When a (11-20)-oriented surface of As1 C2 Si1 Ti4 (P-6m2) (6.2 Å thick film) is calculated with r²SCAN, the electron work function is 3.47 eV.